Simulation summary

At the r2SCAN-D4/SMD//B3LYP-D4 level, the aqueous cleavage of the Zn-O bond of Zn(OH)(H2O)2-OZn(OH)(H2O)2 (a cluster model of an oxide of In, Ga, Zn or Sn, such as IGZO or ITO) by two HF (pathway with the new ligand coordinating to the metal first, 3 additional explicit waters, preformed etchant complex at 1 mol/L) (remark: this method missed its lab check; includes the metal's uptake of water; the metal may hold too few waters; forms with a further bridge, which can be much lower, were left out) shows a third-intermediate free energy relative to infinitely separated reactants (non-water ligand added to the metal, bond still intact, T = 25 °C) of -42.8 kJ/mol.
At the PBE0-D3(BJ)/SMD//B3LYP-D4 level, Ti–O bond cleavage in the titanium silicate cluster model Ti(OH)₃–OSi(OH)₃ by aqueous H₂O₂ with the reagent's O–O bond left intact (3 extra explicit H2O, [etchant] = 1 M, incoming ligand coordinates to the metal first) (remark: this method missed its lab check; includes the metal's uptake of water; the metal may hold too few waters; forms with a further bridge, which can be much lower, were left out) shows a third-intermediate free energy relative to infinitely separated reactants (non-water ligand added to the metal, bond still intact, T = 25 °C) of -37.9 kJ/mol, a ΔG_TS4 relative to the sum of the isolated reactants (H transfer, T = 25 °C) of -1.1 kJ/mol, a free energy of intermediate INT4 relative to the separated reactants, unbroken bond and a new non-water ligand bound to the metal, 25 °C of -12.0 kJ/mol, a free energy of TS5 (Ti-O bond breaking) at 25 °C with respect to the separated reactants of 4.5 kJ/mol and a relative Gibbs energy of the post-reaction complex (25 °C, separated reactants as zero) of -11.7 kJ/mol.
At the LC-ωPBE-D3(BJ)/SMD//B3LYP-D4 level, Ga–O bond cleavage in the gallium silicate cluster model Ga(OH)₂(H₂O)–OSi(OH)₃ by aqueous H₂O₂ with the reagent's O–O bond left intact (3 extra explicit H2O, [etchant] = 1 M, incoming ligand coordinates to the metal first) (remark: this method missed its lab check; includes the metal's uptake of water; the metal may hold too few waters; forms with a further bridge, which can be much lower, were left out) shows a third-intermediate free energy relative to infinitely separated reactants (non-water ligand added to the metal, bond still intact, T = 25 °C) of 26.7 kJ/mol, a G(TS4) − G(separated reactants) for Ga-O cleavage at 25 °C of 45.7 kJ/mol and a relative Gibbs energy of the post-reaction complex (25 °C, separated reactants as zero) of 16.2 kJ/mol.
According to ωB97M-V/SMD//B3LYP-D4, the aqueous SiF₃-N(CH₃)SiH₃ + H₃PO₄ reaction (Si–N cleavage, SiCN cluster model) (associative pathway, 3 additional explicit waters, etchant concentration 1 mol/L) (remark: this method missed its lab check) has a G(INT3, adduct) − G(separated reactants) at 25 °C of -36.8 kJ/mol and a relative Gibbs energy of the post-reaction complex (25 °C, separated reactants as zero) of -60.5 kJ/mol.
According to LC-ωPBE-D3(BJ)/SMD//B3LYP-D4, the aqueous cleavage of the Si-O bond of SiF3-OAl(OH)2(H2O) (a cluster model of a silicate of Al) by OH⁻ (3 further explicit waters, etchant at 1 mol/L, associative path) (remark: this method missed its lab check; includes the metal's uptake of water; the metal may hold too few waters; forms with a further bridge, which can be much lower, were left out) has a G(INT3, adduct) − G(separated reactants) at 25 °C of -66.8 kJ/mol and a relative Gibbs energy of the post-reaction complex (25 °C, separated reactants as zero) of -60.8 kJ/mol.
According to r2SCAN-D4/SMD//B3LYP-D4, the aqueous SiF₃-OSi(OH)₃ + H₃PO₄ reaction (Si–O cleavage, SiO₂ cluster model) (associative pathway, 4 additional explicit waters, etchant concentration 1 mol/L) (remark: this method missed its lab check) has a G(INT3, adduct) − G(separated reactants) at 25 °C of 13.3 kJ/mol, a ΔG(separated reactants → adduct Int4) at 25 °C of 30.0 kJ/mol and a relative Gibbs energy of the post-reaction complex (25 °C, separated reactants as zero) of 11.8 kJ/mol.
According to PBE0-D3(BJ)/SMD//B3LYP-D4, the aqueous cleavage of the Si-Si bond of SiH(NH2)2-SiH3 (a cluster model of silicon-rich nitride) by water (in neat water with 3 additional explicit waters, associative route) (remark: this method missed its lab check) has a G(INT3, adduct) − G(separated reactants) at 25 °C of -21.7 kJ/mol, a Gibbs energy of the fourth transition state relative to the separated reactants (Si-Si breaks, 25 °C) of 9.0 kJ/mol, a ΔG(INT4) vs. separated reactants, bond cleaved and new group bound to the center, 25 °C of -26.7 kJ/mol, a Gibbs energy change from the isolated reactants to the fifth transition state (H transfer) at 25 °C of -22.2 kJ/mol and a relative Gibbs energy of the post-reaction complex (25 °C, separated reactants as zero) of -107.3 kJ/mol.
At the ωB97M-V/SMD//B3LYP-D4 level, the aqueous cleavage of the Si-N bond of SiF3-NHSiH3 (a cluster model of silicon nitride) by H3PO4 (6 further explicit waters, etchant at 1 mol/L, associative path) (remark: this method missed its lab check) shows a G(INT3, adduct) − G(separated reactants) at 25 °C of -34.2 kJ/mol, a ΔG_TS4 relative to the sum of the isolated reactants (H transfer, T = 25 °C) of -23.3 kJ/mol, a ΔG(separated reactants → adduct Int4) at 25 °C of -29.9 kJ/mol, a free energy of TS5 (Si-N bond breaking) at 25 °C with respect to the separated reactants of 9.8 kJ/mol and a relative Gibbs energy of the post-reaction complex (25 °C, separated reactants as zero) of -44.7 kJ/mol.
According to ωB97M-V/SMD//B3LYP-D4, OH⁻-mediated Si–N bond scission in the SiCN model cluster SiF₃-N(CH₃)₂ in water (associative pathway, 3 additional explicit waters, etchant concentration 1 mol/L) (remark: this method missed its lab check) has a G(INT3, adduct) − G(separated reactants) at 25 °C of -77.9 kJ/mol and a relative Gibbs energy of the post-reaction complex (25 °C, separated reactants as zero) of -116.7 kJ/mol.
At the ωB97M-V/SMD//B3LYP-D4 level, HF₂⁻-mediated Mo–O bond scission in the MoO₃ model cluster MoO₂(OH)-OMoO₂OH in water (2 extra explicit H2O, [etchant] = 1 M, incoming ligand coordinates to the metal first) (remark: this method missed its lab check; includes the metal's uptake of water; the metal may hold too few waters; forms with a further bridge, which can be much lower, were left out) shows a third-intermediate free energy relative to infinitely separated reactants (non-water ligand added to the metal, bond still intact, T = 25 °C) of -37.1 kJ/mol, a G(TS4) − G(separated reactants) for Mo-O cleavage at 25 °C of -12.2 kJ/mol and a relative Gibbs energy of the post-reaction complex (25 °C, separated reactants as zero) of -39.4 kJ/mol.